Compound & Symmetry & Case & Functional & Remark & Calculated energy band gap [eV] & measured \\
\hline
CuIrSr$_{2}$O$_{6}$ & I4/m, #87 & (100) face, 5.3 Å film & DFT-PBEsol & not the ground state & 0.17 & - \\
Zn$_{3}$Mg$_{2}$Se$_{5}$ & I$\bar{4}$m2, #119 & - & DFT-HSE06 & - & 2.74 & - \\
strontium hexafluorogermanate & Fm$\bar{3}$m, #225 & (110) face, 5.9 Å film & DFT-HSE06 & - & 7.55 & - \\
RuNb$_{2}$Ta$_{2}$ & I4/mmm, #139 & (101) face, 9.4 Å film & MVS & - & 0.00 & - \\
AuBi & Fm-3m & (110) surface, 18.6 Å film & DFT-r2SCAN & - & 0.00 & - \\
IrNiSi & P4/nmm & - & r2SCAN+rVV10 & - & 0.00 & - \\
LaYAgZn & P4mm & (110) surface, 5.1 Å film & HISS+SOC & - & 0.00 & - \\
L12 Pt$_{3}$Ti & Pm$\bar{3}$m, #221 & (311) face, 4.7 Å film & DFT-HSE06 & - & 0.00 & - \\
Cd$_{4}$I$_{5}$Br$_{3}$ & Pm, #6 & - & HSE06+D3 & - & 3.31 & - \\
BaMg2AuSi & I4mm & (100) surface, 9.1 Å film & rMS-RPBEl & - & 0.00 & - \\
lanthanum(III) selenide & R$\bar{3}$c, #167 & (0001) face, 6.5 Å film & DFT-HSE06 & - & 2.57 & bulk La2Se3 (I-43d): band gap = 2.3 eV \\
SnZrTe$_{2}$S$_{2}$ & - & free-standing 2D crystal & DFT-HSE06 & - & 0.00 & - \\
LaHCl$_{2}$ & R3m, #160 & free-standing 2D crystal, 1 layer & HISS+SOC & - & 6.46 & - \\
Sr3EuMg4Bi8 & Amm2 & - & DFT-HSE06 & - & 0.00 & - \\
Y$_{2}$CaSe$_{4}$ & Imma, #74 & (110) face, 5.8 Å film & DFT-r2SCAN & - & 2.52 & - \\
AuPdYMg & F$\bar{4}$3m, #216 & (110) face, 7.2 Å film & DFT-HSE06 & - & 0.00 & - \\
IrAgRu$_{10}$Mo$_{2}$W$_{2}$ & Imm2, #44 & - & HISS & - & 0.00 & - \\
thallium(I) telluride & P$\bar{3}$m1, #164 & - & HSE12s & - & 0.31 & - \\
Zn$_{5}$Hf$_{4}$Ca & P4/mmm, #123 & (110) face, 7.0 Å film & DFT-HSE06 & - & 0.00 & - \\
CeCs$_{2}$IBr$_{5}$ & Cm, #8 & - & DFT-r2SCAN & - & 1.12 & - \\
ZnCa & Pm$\bar{3}$m, #221 & (110) face, 10.2 Å film & rev-vdW-DF2 & - & 0.00 & - \\
AlAuNiHf & P$\bar{3}$m1, #164 & - & r2SCAN+rVV10 & - & 0.00 & - \\
ZnTiZr$_{4}$ & Cmmm, #65 & (010) face, 12.9 Å film & DFT-HSE06 & - & 0.00 & - \\
V$_{2}$NiSe$_{4}$ & C2/m, #12 & (010) face, 5.0 Å film & r2SCAN+rVV10 & - & 0.00 & - \\
PdY$_{2}$Ge & Amm2, #38 & (110) face, 11.5 Å film & DFT-HSE06 & - & 0.00 & - \\
Ir3Co4 & P-1 & (010) surface, 10.4 Å film & DFT-HSE06 & - & 0.00 & - \\
CoZrHfSi$_{2}$ & C2/m, #12 & (010) face, 3.8 Å film & r2SCAN+rVV10 & - & 0.00 & - \\
barium orthogermanate & I4/mmm, #139 & - & DFT-HSE06 & - & 4.21 & - \\
Sb$_{6}$S$_{4}$Te$_{5}$ & Cm, #8 & free-standing 2D crystal, 1 layer & rVV10 & - & 0.74 & - \\
NbV5W4 & P4/mmm & (110) surface, 4.3 Å film & DFT-HSE06 & - & 0.00 & - \\
MgYNi2Si2 & P-3m1 & (10-10) surface, 13.9 Å film & DFT-HSE06 & - & 0.00 & - \\
In$_{3}$CuCo & P3m1, #156 & (11$\bar{2}$0) face, 8.8 Å film & DFT-HSE06 & - & 0.00 & - \\